- Y₅Sc₄Rh₄(101) [I4/m, tetragonal], 3.9 Å slab: hybrid DFT (HSE06) work function Φ 2.93 eV